Simulation summary

With PBEsol, we obtain for a neutral Ga-on-Se antisite (site 4 of 7) in a sheet of In6Ga2TeSe7 (32-atom cell) (remark: doubtful) a net spin magnetization integrated over the cell of 0.333 μB and a largest on-site spin moment of 0.054 μB.

Calculations on AgNiSr<sub>3</sub> (#12) with PBEsol yield a lowest zone-center optical phonon frequency (negative if imaginary) of 15.77 cm⁻¹.